{"compound": "h-BN", "space_group": "P63/mmc", "system": "Al on B's site next to B on N's site, at the measured lattice, charge -1, spin 1/2, about Cs symmetry, nucleus: N with 3 B at 1.42 to 1.53 Å, 2.62 Å from the atom with the most spin, mean of 2 alike", "method": "PBEsol on HSE06 geometries", "isotropic ¹⁴N hyperfine coupling a [MHz]": 5.88, "axial ¹⁴N hyperfine coupling b (A∥ = a + 2b) [MHz]": 1.40, "quadrupole coupling eQVzz/h of ¹⁴N [MHz]": -0.68, "net spin on the atom (in its Voronoi cell) [electrons]": 0.026}